First-principles data

* Li2BeGaAlS5 (#5), substitutional P impurity at the S site: the study of a defect (r²SCAN+rVV10, against HSE06's band edges) ΔHf of the defect at EF = E_VBM + Eg/2 in its most favorable growth limit 1.41 eV
* SrLa2Se4 (#122), substitutional As impurity at the Se site: the study of a defect (r²SCAN, against HSE06's band edges, with one trapped carrier's self-interaction removed) ΔHf of the defect at EF = E_VBM + Eg/2 in its most favorable growth limit 0.82 eV
* copper tungsten sulfide (Cu2WS4) (#111), H at an interstitial site: the study of a defect (r²SCAN+rVV10, against HSE06's band edges) ΔHf of the defect at EF = E_VBM + Eg/2 in its most favorable growth limit 1.69 eV, ΔE_form(H_i, q = +1) at the VBM 0.60 eV
* ZnBeTe2 (#122), H at an interstitial site: the study of a defect (r²SCAN+rVV10, against HSE06's band edges) ΔHf of the defect at EF = E_VBM + Eg/2 in its most favorable growth limit 1.81 eV
* InGa3O6 (#2), substitutional Zn impurity at the Ga site: the study of a defect (r²SCAN, against HSE06's band edges, with one trapped carrier's self-interaction removed) ΔHf of the defect at EF = E_VBM + Eg/2 in its most favorable growth limit 1.67 eV
* CdBe4Te5 (#119), H at an interstitial site: the study of a defect (r²SCAN, against HSE06's band edges) ΔHf of the defect at EF = E_VBM + Eg/2 in its most favorable growth limit 1.55 eV
* As7I3 (#147), H at an interstitial site: the study of a defect (r²SCAN+rVV10, against HSE06's band edges) ΔHf of the defect at EF = E_VBM + Eg/2 in its most favorable growth limit 0.79 eV
* InAlO3 (#62), H at an interstitial site: the study of a defect (r²SCAN, against HSE06's band edges) ΔHf of the defect at EF = E_VBM + Eg/2 in its most favorable growth limit 0.63 eV
* Si4Te5Se3 (#120), substitutional Sb impurity at the Te site: the study of a defect (r²SCAN, against HSE06's band edges) ΔHf of the defect at EF = E_VBM + Eg/2 in its most favorable growth limit 1.49 eV
* chalcopyrite silver thioaluminate (#122), substitutional Be impurity at the Al site: the study of a defect (r²SCAN+rVV10, against HSE06's band edges, with one trapped carrier's self-interaction removed) ΔHf of the defect at EF = E_VBM + Eg/2 in its most favorable growth limit 0.08 eV
* irarsite (IrAsS) (#198), substitutional P impurity at the S site: the study of a defect (r²SCAN+rVV10, against HSE06's band edges) ΔHf of the defect at EF = E_VBM + Eg/2 in its most favorable growth limit 0.36 eV
* 3R-indium(II) selenide, Li at an interstitial site: the study of a defect (r²SCAN+rVV10, against HSE06's band edges) ΔHf of the defect at EF = E_VBM + Eg/2 in its most favorable growth limit 0.12 eV, formation energy of the interstitial with the Fermi level at midgap, referenced to the pure element -1.37 eV
* chalcopyrite magnesium silicon arsenide, substitutional Li impurity at the Mg site: the study of a defect (r²SCAN, against HSE06's band edges, with one trapped carrier's self-interaction removed) ΔHf of the defect at EF = E_VBM + Eg/2 in its most favorable growth limit 0.34 eV
* ScAsS3 (#62), substitutional Ge impurity at the As site: the study of a defect (r²SCAN+rVV10, against HSE06's band edges) ΔHf of the defect at EF = E_VBM + Eg/2 in its most favorable growth limit 0.67 eV
* CuZnBeSi4BN8 (#31), substitutional Fe impurity at the B site: the study of a defect (r²SCAN, against HSE06's band edges) ΔHf of the defect at EF = E_VBM + Eg/2 in its most favorable growth limit 0.39 eV
* KCa4P2I3 (#166), substitutional Te impurity at the I site: the study of a defect (r²SCAN, against HSE06's band edges, with one trapped carrier's self-interaction removed) ΔHf of the defect at EF = E_VBM + Eg/2 in its most favorable growth limit 0.14 eV
* B4As3S4 (#147), substitutional Ge impurity at the As site: the study of a defect (r²SCAN+rVV10, against HSE06's band edges) ΔHf of the defect at EF = E_VBM + Eg/2 in its most favorable growth limit 1.03 eV
* ZnGa2GeN4 (I-42m), Mg on Ga's site: the study of a defect (r²SCAN, against HSE06's band edges, with one trapped carrier's self-interaction removed) ΔHf of the defect at EF = E_VBM + Eg/2 in its most favorable growth limit 1.26 eV
* Ca3SiO (#166), H at an interstitial site: the study of a defect (r²SCAN, against HSE06's band edges) ΔHf of the defect at EF = E_VBM + Eg/2 in its most favorable growth limit 0.99 eV
* Ga4Sb3As (I-42m), Mg on Ga's site: the study of a defect (r²SCAN+rVV10, against HSE06's band edges) ΔHf of the defect at EF = E_VBM + Eg/2 in its most favorable growth limit 0.53 eV
* Ag2TiS3 (P3), Cl on S's site: the study of a defect (r²SCAN+rVV10, against HSE06's band edges, with one trapped carrier's self-interaction removed) ΔHf of the defect at EF = E_VBM + Eg/2 in its most favorable growth limit 0.01 eV
* rubidium metatitanate (Rb2TiO3) (#64), H at an interstitial site: the study of a defect (r²SCAN, against HSE06's band edges) ΔHf of the defect at EF = E_VBM + Eg/2 in its most favorable growth limit 0.84 eV
* Ba3Ge8Si4O27 (#5), substitutional Cr impurity at the Ge site: the study of a defect (r²SCAN, against HSE06's band edges) ΔHf of the defect at EF = E_VBM + Eg/2 in its most favorable growth limit 0.57 eV
* magnesium selenide (MgSe) (#194), substitutional Li impurity at the Mg site: the study of a defect (r²SCAN+rVV10, against HSE06's band edges, with one trapped carrier's self-interaction removed) ΔHf of the defect at EF = E_VBM + Eg/2 in its most favorable growth limit -0.33 eV
* HfZr3Sn4O12 (Pc), N on O's site: the study of a defect (r²SCAN+rVV10, against HSE06's band edges) ΔHf of the defect at EF = E_VBM + Eg/2 in its most favorable growth limit 1.91 eV
* Li2NdCuOSeS (Pmmn), N on O's site: the study of a defect (r²SCAN+rVV10, against HSE06's band edges) ΔHf of the defect at EF = E_VBM + Eg/2 in its most favorable growth limit 2.21 eV
* MgSb2S4 (Pnma), Sn on Sb's site: the study of a defect (r²SCAN, against HSE06's band edges) ΔHf of the defect at EF = E_VBM + Eg/2 in its most favorable growth limit 0.42 eV, acceptor-related emission peak energy 0.82 eV
* B2AsP (#122), H at an interstitial site: the study of a defect (r²SCAN, against HSE06's band edges) ΔHf of the defect at EF = E_VBM + Eg/2 in its most favorable growth limit 3.24 eV
* CsCl-type caesium iodide (#221), substitutional Te impurity at the I site: the study of a defect (r²SCAN+rVV10, against HSE06's band edges) ΔHf of the defect at EF = E_VBM + Eg/2 in its most favorable growth limit 0.59 eV
* BaP10 (Cmc21), Si on P's site: the study of a defect (r²SCAN, against HSE06's band edges) ΔHf of the defect at EF = E_VBM + Eg/2 in its most favorable growth limit 1.29 eV
* Cd3Sb2I6 (#164), H at an interstitial site: the study of a defect (r²SCAN+rVV10, against HSE06's band edges) ΔHf of the defect at EF = E_VBM + Eg/2 in its most favorable growth limit 1.69 eV
* CdBeSe2 (#33), H at an interstitial site: the study of a defect (r²SCAN, against HSE06's band edges) ΔHf of the defect at EF = E_VBM + Eg/2 in its most favorable growth limit 2.08 eV